At the WC level, Cd1 S5 Sn5 Te1 (No. 8) (remark: doubtful: it includes the strain energy of another functional's geometry) shows a mixing energy relative to CdSn5Te6 and CdSn5S6 in the C2/m structure of 40.79 meV atom⁻¹.